DFT results

According to r2SCAN ΔSCF, an In atom (neighbours O at 2.07, 2.12, 2.15 and 2.28 Å; H at 1.89 Å; nearest metal Ga at 3.14 Å; 1.89 Å from the defect) at interstitial H (charge -1; as H on metal; nearest metals In at 1.9 Å, In at 2.0 Å, Ga at 3.2 Å, Ga at 3.3 Å and Ga at 3.4 Å) in InGaZnO₄ in the amorphous phase (remark: not checked against measurements; a learned potential made the glass; usually not the lowest form at this charge; includes a lasting rearrangement of the glass; without the cell's charged background, about 0.2 eV higher per unit of positive charge) has a ΔBE(In 3d) relative to the In mean in the defect-free film of 0.24 eV.